## bare Cu(100), ordered monolayer of the phosphonic acid C18H39O3P (R-PO(OH)2 → RPO3H* + ½ H2, R = octadecyl), 4.51 molecules per nm², 2 per cell
BEEF-vdW on rev-vdW-DF2 geometries results
remark: not checked against measurements
energy of reaction per attached molecule starting from the unfunctionalised substrate and the gas (negative if downhill): -2.43 eV
work function of the bare surface: 4.73 eV

## α-Al$_{2}$O$_{3}$(0001) hydroxylated to 15.3 bridge-bonded OH per nm², ordered monolayer of the aminosilane C14H16F17NSi (O-H* + R-SiMe2(NMe2) → O-SiMe2R* + HNMe2, R = 1H,1H,2H,2H-perfluorodecyl), 2.04 molecules per square nanometre, with 2 in the computational cell
BEEF-vdW on rev-vdW-DF2 geometries results
remark: not checked against measurements
energy of reaction per attached molecule starting from the unfunctionalised substrate and the gas (negative if downhill): -0.88 eV